Within transition-state theory on r²SCAN+rVV10, the reaction Hf(OiPr)4 → C12H27HfO4* + H* (by C-H scission; Hf(OiPr)4 = tetraisopropoxohafnium) on W (110), bare (A = 1.48 nm², P = 10 Pa) (remark: this method missed its lab check on sticking probabilities; with estimated vibrations) is found to have a common logarithm of the net per-site reaction rate in s⁻¹ at 150 °C, competition from other reactions ignored of 4.1, a common logarithm of the net per-site reaction rate in s⁻¹ at 250 °C, competition from other reactions ignored of 4.1, a common logarithm of the net per-site reaction rate in s⁻¹ at 350 °C, competition from other reactions ignored of 4.0 and a common logarithm of the net per-site reaction rate in s⁻¹ at 450 °C, competition from other reactions ignored of 4.0. Within transition-state theory on r²SCAN+rVV10, the reaction RuO4 → RuO4* (between the inhibitors) at a full inhibitor layer of butanal (bound by butanal → C4H7O* + ½ H2; 3.8 per nm²) on Ru (0001), bare (A = 1.57 nm², P = 10 Pa) (remark: not checked against measurements; from a constrained structure, not a true saddle; the adsorbed precursor is ionized, so this holds only at about one per cell; the inhibitors move aside, over an unknown barrier; the top may be a constrained point on the way into the layer; with estimated vibrations) is found to have a common logarithm of the net per-site reaction rate in s⁻¹ at 150 °C, competition from other reactions ignored of 4.3, a common logarithm of the net per-site reaction rate in s⁻¹ at 250 °C, competition from other reactions ignored of 4.2 and a common logarithm of the net per-site reaction rate in s⁻¹ at 350 °C, competition from other reactions ignored of 4.0. Within transition-state theory on r²SCAN+rVV10, the reaction Ru(tmm)(CO)3 → Ru(tmm)(CO)2* + CO (Ru(tmm)(CO)3 = tricarbonyl(trimethylenemethane)ruthenium) at a full inhibitor layer of pivalic acid (bound by tBuCOOH + OH* → C5H9O2* + H2O; 0.7 per nm²) on methylated a-SiO2 slab modeling SiOCH, bearing 2.8 Si-CH3 groups and 1.4 OH groups per nm² (A = 1.45 nm², P = 10 Pa) (remark: not checked against measurements; a spectator ligand has slipped on or left its metal; from a constrained structure, not a true saddle; one patch of a glass that a learned potential made; the constraint may raise the top; the slab may have a lower form; the true top may be higher; with estimated vibrations) is found to have a common logarithm of the net per-site reaction rate in s⁻¹ at 150 °C, competition from other reactions ignored of -22.8, a common logarithm of the net per-site reaction rate in s⁻¹ at 250 °C, competition from other reactions ignored of -18.6 and a common logarithm of the net per-site reaction rate in s⁻¹ at 350 °C, competition from other reactions ignored of -15.7. The reaction ZnEt2 → C4H9Zn* + H* (by C-H scission, with the H going to the surface's N; ZnEt2 = diethylzinc) on bare TiN(100) (1.16 nm² cell, gas at 10 Pa) was studied in transition-state theory on rev-vdW-DF2//r²SCAN+rVV10 (remark: this method missed its lab check on sticking probabilities; the product can fall back, so it assumes a further step that takes 1 s; the product is barely a minimum; with estimated vibrations), where its common logarithm of the net per-site reaction rate in s⁻¹ at 150 °C, competition from other reactions ignored equals -18.0, its common logarithm of the net per-site reaction rate in s⁻¹ at 250 °C, competition from other reactions ignored equals -17.2, its common logarithm of the net per-site reaction rate in s⁻¹ at 350 °C, competition from other reactions ignored equals -16.6 and its common logarithm of the net per-site reaction rate in s⁻¹ at 450 °C, competition from other reactions ignored equals -16.1. Within transition-state theory on ωB97M-V//r²SCAN+rVV10, the reaction Mo(CO)6 → Mo(CO)5* + CO at a full inhibitor layer of benzenethiol (bound by PhSH + NH2* → C6H5S* + NH3; 3.4 per nm²), less one molecule per cell, on amorphous Si3N4 with surface densities of 4.3 NH2 and 4.3 NH per nm² (A = 1.16 nm², P = 10 Pa) (remark: not checked against measurements; an unconfirmed saddle; its edge-sharing tetrahedra may be unusually reactive; one patch of a glass that a learned potential made; the slab has a lower form; with estimated vibrations) is found to have a common logarithm of the net per-site reaction rate in s⁻¹ at 150 °C, competition from other reactions ignored of -12.7, a common logarithm of the net per-site reaction rate in s⁻¹ at 250 °C, competition from other reactions ignored of -10.5 and a common logarithm of the net per-site reaction rate in s⁻¹ at 350 °C, competition from other reactions ignored of -8.9. The reaction C6H4N3* + H2 → benzotriazole + H* at a full inhibitor layer of benzotriazole (bound by benzotriazole + OH* → C6H4N3* + H2O; 3.6 per nm²) on a-Al2O3 (7.2 OH/nm²) (A = 1.11 nm², P = 10 Pa) was studied in transition-state theory on ωB97M-V//r²SCAN+rVV10 (remark: r2SCAN+rVV10 missed its lab check on layers' densities and losses; includes a surface proton's move; one patch of a glass that a learned potential made; other bonds change too; the loss may only thin the layer; the slab has a lower form), where its common logarithm of the net per-site reaction rate in s⁻¹ at 150 °C, competition from other reactions ignored equals -16.6, its common logarithm of the net per-site reaction rate in s⁻¹ at 250 °C, competition from other reactions ignored equals -12.6, its common logarithm of the net per-site reaction rate in s⁻¹ at 350 °C, competition from other reactions ignored equals -10.2 and its common logarithm of the net per-site reaction rate in s⁻¹ at 450 °C, competition from other reactions ignored equals -8.4. Within transition-state theory on optB88-vdW//r²SCAN+rVV10, the reaction O-H* + HfCp2Me2 → O-Hf(C5H5)Me2* + CpH (HfCp2Me2 = bis(cyclopentadienyl)dimethylhafnium) at a full inhibitor layer of aniline (bound by aniline + OH* → C6H6N* + H2O; 4.2 per nm²), less one molecule per cell, on amorphous HfO2 with 6.7 OH per nm² (1.19 nm² cell, gas at 10 Pa) (remark: not checked against measurements; a surface atom is drawn up, over an unknown barrier; an unconfirmed saddle; one patch of a glass that a learned potential made; with estimated vibrations) is found to have a common logarithm of the net per-site reaction rate in s⁻¹ at 150 °C, competition from other reactions ignored of -21.5, a common logarithm of the net per-site reaction rate in s⁻¹ at 250 °C, competition from other reactions ignored of -17.9 and a common logarithm of the net per-site reaction rate in s⁻¹ at 350 °C, competition from other reactions ignored of -15.4. Within transition-state theory on optB88-vdW//r²SCAN+rVV10, the reaction Ru(EtCp)2 → C14H17Ru* + H* (by C-H scission; Ru(EtCp)2 = bis(ethylcyclopentadienyl)ruthenium) at a full inhibitor layer of trichloro(propyl)silane (bound by Si(nPr)Cl3 → SiC3H7Cl2* + Cl*; 2.0 per nm²), less one molecule per cell, on bare Cu(111) (1.48 nm² cell, gas at 10 Pa) (remark: not checked against measurements; an unconfirmed saddle; assumes that the H is carried off; the inhibitors move aside, over an unknown barrier; with estimated vibrations) is found to have a common logarithm of the net per-site reaction rate in s⁻¹ at 150 °C, competition from other reactions ignored of 0.2, a common logarithm of the net per-site reaction rate in s⁻¹ at 250 °C, competition from other reactions ignored of 1.0 and a common logarithm of the net per-site reaction rate in s⁻¹ at 350 °C, competition from other reactions ignored of 0.8. Within transition-state theory on rev-vdW-DF2//r²SCAN+rVV10, the reaction GaCl3 → GaCl2* + Cl* at a full inhibitor layer of (dimethylamino)trimethylsilane (bound by SiMe3(NMe2) → SiC5H14N* + ½ H2; 2.0 per nm²) on bare Mo(110) (1.54 nm² cell, gas at 10 Pa) (remark: not checked against measurements; a lower path may exist; from a constrained structure, not a true saddle; other bonds change too; the inhibitors move aside, over an unknown barrier; the top may be a constrained point on the way into the layer; with estimated vibrations) is found to have a common logarithm of the net per-site reaction rate in s⁻¹ at 150 °C, competition from other reactions ignored of -7.8, a common logarithm of the net per-site reaction rate in s⁻¹ at 250 °C, competition from other reactions ignored of -3.8 and a common logarithm of the net per-site reaction rate in s⁻¹ at 350 °C, competition from other reactions ignored of -1.0. The reaction O-H* + HfCl4 → O-HfCl3* + HCl at a full inhibitor layer of ethanol (bound by EtOH + OH* → C2H5O* + H2O; 5.6 per nm²), less one molecule per cell, on Cu2O(100) with bridging OH at an areal density of 5.6/nm², standing in for copper's native oxide (A = 1.43 nm², P = 10 Pa) was studied in transition-state theory on optB88-vdW//r²SCAN+rVV10 (remark: not checked against measurements; with estimated vibrations), where its common logarithm of the net per-site reaction rate in s⁻¹ at 150 °C, competition from other reactions ignored equals 0.9, its common logarithm of the net per-site reaction rate in s⁻¹ at 250 °C, competition from other reactions ignored equals 0.6 and its common logarithm of the net per-site reaction rate in s⁻¹ at 350 °C, competition from other reactions ignored equals 0.5. The reaction AsH3 → AsH2* + H* (with the H going to the surface's N or O, opening one of the surface's Si-N bonds) on a-Si2N2O surface with 1.7 NH2 nm⁻², 3.4 OH nm⁻² and 3.4 NH nm⁻² (A = 1.18 nm², P = 10 Pa) was studied in transition-state theory on rev-vdW-DF2//r²SCAN+rVV10 (remark: this method missed its lab check on sticking probabilities; its edge-sharing tetrahedra may be unusually reactive; one patch of a glass that a learned potential made; the product can fall back, so it assumes a further step that takes 1 s; the slab has a lower form), where its common logarithm of the net per-site reaction rate in s⁻¹ at 150 °C, competition from other reactions ignored equals -17.8, its common logarithm of the net per-site reaction rate in s⁻¹ at 250 °C, competition from other reactions ignored equals -14.2, its common logarithm of the net per-site reaction rate in s⁻¹ at 350 °C, competition from other reactions ignored equals -12.2 and its common logarithm of the net per-site reaction rate in s⁻¹ at 450 °C, competition from other reactions ignored equals -12.0.